Computed values

cubic IrPt in Pm-3m, cubic / RPA@r²SCAN (remark: doubtful: it includes the strain energy of another functional's geometry) / energy relative to the I41/amd phase 341.5 meV per atom